First-principles data

amorphous GaZnO_x (Ga/Zn = 1/2), O atom (bonded to 4 Zn; 3.07 Å from the defect) at interstitial H (charge +1; as a hydroxyl; nearest metals Ga at 2.4 Å, Zn at 2.5 Å, Zn at 2.5 Å, Zn at 2.7 Å and Zn at 2.7 Å) | LAK on r²SCAN geometries (remark: such values missed their lab check; a learned potential made the glass; includes a lasting rearrangement of the glass) | quadrupole coupling C_Q of ¹⁷O 2.13 MHz
a-InGaZnO (In:Ga:Zn = 1:2:1), O atom (bonded to 2 Ga and 1 Zn; 3.79 Å from the defect) at an O vacancy (charge +2; the missing O was bonded to 2 In, 1 Ga and 1 Zn; nearest metals Ga at 2.1 Å, In at 2.3 Å, Zn at 2.6 Å, In at 3.1 Å and Zn at 3.3 Å) | HSE06 on r²SCAN geometries (remark: such values missed their lab check; a learned potential made the glass) | quadrupole coupling C_Q of ¹⁷O 5.11 MHz
a-InGaZnO (In:Ga:Zn = 2:3:1), O atom (bonded to 3 In at 2.05 to 2.10 Å), pristine structure from quench run 3 | HSE06 on r²SCAN geometries (remark: such values missed their lab check; a learned potential made the glass) | quadrupole coupling C_Q of ¹⁷O 6.09 MHz
amorphous InGaO_x (In/Ga = 3/1), O atom (bonded to 4 In; 3.53 Å from the defect) at interstitial H (charge +1; as a hydroxyl; nearest metals In at 2.7 Å, In at 2.7 Å, In at 2.8 Å, In at 2.9 Å and In at 3.0 Å) | HSE06 on r²SCAN geometries (remark: such values missed their lab check; a learned potential made the glass; includes a lasting rearrangement of the glass) | quadrupole coupling C_Q of ¹⁷O -1.24 MHz
a-InGaZnO (In:Ga:Zn = 3:2:1), O atom (bonded to 1 In, 1 Ga and 2 Zn at 1.91 to 2.22 Å), pristine structure from quench run 4 | r2SCAN (remark: such values missed their lab check; a learned potential made the glass) | quadrupole coupling C_Q of ¹⁷O 3.81 MHz | field-gradient asymmetry η 0.55
amorphous Ga2O3, O atom (bonded to 3 Ga; 3.43 Å from the defect) at an O vacancy (charge 0; the missing O was bonded to 3 Ga; nearest metals Ga at 2.1 Å, Ga at 2.1 Å, Ga at 2.3 Å, Ga at 3.0 Å and Ga at 3.2 Å) | LAK on r²SCAN geometries (remark: such values missed their lab check; a learned potential made the glass) | quadrupole coupling C_Q of ¹⁷O 6.01 MHz
amorphous InZnO_x (In/Zn = 2/1), O atom (neighbours Zn at 1.88 Å (which has 4 O), In at 2.09 Å (5 O), In at 2.13 Å (6 O); 3.49 Å from the defect) at an O vacancy (charge +2; the missing O was bonded to 3 In; nearest metals In at 2.1 Å, In at 2.5 Å, In at 2.8 Å, Zn at 3.0 Å and Zn at 3.3 Å) | LAK on r²SCAN geometries (remark: such values missed their lab check; a learned potential made the glass; includes a lasting rearrangement of the glass) | quadrupole coupling C_Q of ¹⁷O 4.77 MHz | field-gradient asymmetry η 0.36
amorphous GaZnO_x (Ga/Zn = 2/1), O atom (bonded to 2 Ga and 1 Zn; 3.58 Å from the defect) at an O vacancy (charge 0; the missing O was bonded to 3 Ga; nearest metals Ga at 1.5 Å, Ga at 1.9 Å, Ga at 2.2 Å, Ga at 3.1 Å and Zn at 3.4 Å) | HSE06 on r²SCAN geometries (remark: such values missed their lab check; a learned potential made the glass; includes a lasting rearrangement of the glass) | quadrupole coupling C_Q of ¹⁷O 5.56 MHz